Simulation summary

Crystal & Case & Functional & Remark & Decadic logarithm of the uptake rate ratio r(Ru(0001))/r(HfO2) at 150 °C \\
\hline
clean Ru(0001) vs. amorphous HfO2 with 6.7 OH/nm² & initial uptake of HfCl4 after the inhibitor butylamine (100 Pa; a layer with a one-molecule gap in each cell wherever it stays), p_precursor = 10 Pa & transition-state theory on optB88-vdW//r2SCAN+rVV10 (no better than guessing on published processes) & r2SCAN+rVV10 missed its lab check on sticking probabilities; first steps on ideal surfaces, not a film's selectivity; one patch of a glass that a learned potential made; this approach missed its lab check on selectivity; uptake on Ru(0001) may be too high & 0.0 \\